r2SCAN+rVV10 gives a surface O atom (bonded to Si, and to V of the adsorbate; 0.4 Å below the adsorbate-free surface's top heavy atom) beside the adsorbed product of the step O-VO(OiPr)2* + H → O-VO(OiPr)(OCMe2)* + H2 (earlier: VO(OiPr)3 binds at O-H and loses OiPr as iPrOH) on α-cristobalite SiO2(101) surface with 4.9 single silanol groups per nm² (coverage 0.61 per nm²) (remark: the product may have lower forms) an O-Si bond distance of 1.58 Å and a surface–adsorbate O–V bond length of 1.88 Å.